Calculated properties

oxygen vacancy near the interface between Al₂O₃ and As-terminated GaAs(001), located 5.9 Å into the amorphous Al₂O₃ film from interface 1, the upper As-terminated (001) GaAs surface, bonded to 3 Al atoms by HISS (remark: one site in one model; one charge is only metastable; includes a wider rearrangement of the stack; not converged with the cell's size; a lower structure may be missing; the same calculation in HSE06 missed its lab check) -> transition level above valence band of GaAs (+2/0) -0.54 eV
a Ga vacancy near the interface of HfO2 on GaAs(110), 7.1 Å into the GaAs from interface 2, the lower (110) face of GaAs against HfO2, at a site bonded to 4 As by HISS (remark: one site in one model; a metastable level in HSE06; the defect moves or rebonds away from this site; the same calculation in HSE06 missed its lab check) -> transition level above valence band of GaAs (+3/+2) 0.53 eV, transition level above valence band of GaAs (+2/+1) 0.01 eV, transition level above valence band of GaAs (+1/0) 1.09 eV, transition level above valence band of GaAs (+1/-1) 0.58 eV, transition level above valence band of GaAs (0/-1) 0.07 eV
near-interface V_As in a pseudomorphic Al₀.₂₅Ga₀.₇₅As/GaAs(001) heterostructure, depth 9.2 Å in GaAs from interface 1, 4 Ga nearest neighbours by HSE06 (remark: one site in one model; this method missed its lab check) -> transition level above valence band of GaAs (+1/-1) 0.67 eV, transition level below conduction band of GaAs (+1/-1) 0.57 eV, transition level above valence band of Al0.25Ga0.75As (+1/-1) 0.81 eV, transition level below conduction band of Al0.25Ga0.75As (+1/-1) 0.76 eV